Simulation summary

Crystal, Space group, Case, Method, Remark, Substitution energy [eV]
Ta3W, P4/mmm, "Hf substituting for W, 1 in 8", rVV10, doubtful: it includes the strain energy of another functional's geometry, 0.51
monoclinic Cu2 O4 Si1 Zn1, "C2/m, No. 12", "sulfur atom occupying an oxygen lattice site (S_O) (4-fold site), 1/16 substitution", AM05, doubtful: it includes the strain energy of another functional's geometry, 3.55
cubic zinc polonide, "F4̄3m, No. 216", "gold atom occupying a zinc lattice site (Au_Zn), 1/16 substitution", PET-MAD-S 1.6 (machine-learned potential), -, 1.23
cubic B12 Ca1 Sn1, "Fm3̄m, No. 225", "aluminum atom occupying a boron lattice site (Al_B), 1/48 substitution", rev-vdW-DF2, doubtful: it includes the strain energy of another functional's geometry, 3.16
gamma-anhydrous calcium sulfate, "P6₄22, No. 181", "selenium atom occupying a sulfur lattice site (Se_S), 1/6 substitution", PBEsol, -, 3.58
monoclinic Ca3 La1 O12 Ti4, "Pm, No. 6", "fluorine atom occupying an oxygen lattice site (F_O) (site 4 of 8), 1/24 substitution", LDA, doubtful: it includes the strain energy of another functional's geometry, 0.45
monoclinic As1 Ga3 In1 Sb3, "Pm, No. 6", "germanium atom occupying an antimony lattice site (Ge_Sb) (site 2 of 3), 1/12 substitution", SevenNet-0 (machine-learned potential), -, 0.31
YbZn11, I41/amd, "Au substituting for Zn (site 1 of 3), 1 in 22", HSE06, doubtful: it includes the strain energy of another functional's geometry, -0.68
orthorhombic nickel monosilicide, "Pmmn, No. 59", "gallium atom occupying a nickel lattice site (Ga_Ni), 1/16 substitution", PBEsol, -, 2.99
T′-lanthanum copper oxide, "I4/mmm, No. 139", "lead atom occupying a copper lattice site (Pb_Cu), 1/5 substitution", HSE06, -, -0.12
monoclinic ordered WGe₀.₅Si₁.₅, "P2₁/m, No. 11", "antimony atom occupying a germanium lattice site (Sb_Ge), 1/4 substitution", PBEsol, -, 1.76
CsRbOsO4, I-4, "Ca substituting for Rb, 1 in 4", r²SCAN, -, -1.51